## Ga2Al2P3As [Pm, No. 6]
GGA-PBEsol results
electron effective mass: 0.35 m_0

## InGa3Se3S [P3m1], at 1 GPa
PBE+D3 results
electron effective mass: 0.11 m_0

## Pb4SSe2Te [R3m, No. 160], (0001)-plane biaxial strain: -0.5%
LDA results
electron effective mass: 0.12 m_0

## La2LuAlO6 [C2/m, No. 12]
LDA results
electron effective mass: 1.06 m_0

## Na2Li2OS [R3m, No. 160]
PBE+D3 results
electron effective mass: 0.38 m_0

## MgZnHgTe3 [Imm2, No. 44]
AM05 results
electron effective mass: 0.07 m_0

## m-HfO2, +3.6% shear deformation between [100] and [010]
GGA-PBE results
electron effective mass: 1.47 m_0

## Sr2TiSnO6 [Pmm2], on the lattice of Ba2TiSnO6
GGA-PBE results
remark: doubtful
electron effective mass: 0.40 m_0

## wurtzite BP [P63mc]
rev-vdW-DF2 results
electron effective mass: 0.34 m_0
measured: BP (zincblende, F-43m): electron mass 0.67 m_e (300 K)

## CaGa4O7 [C2/c, No. 15]
PBE+D3 results
electron effective mass: 0.35 m_0

## GeSi2O6 [C222], +3% biaxial strain in the (001) plane
r²SCAN results
remark: doubtful: the differences between the cells may be largely numerical noise or rounding
electron effective mass: 0.52 m_0

## Ca5CdO6 [Cm, No. 8]
r²SCAN results
electron effective mass: 0.44 m_0